GGA-PBEsol run on TiNbPt6 (P4/mmm) finished: calculated energy gap = 0.00 eV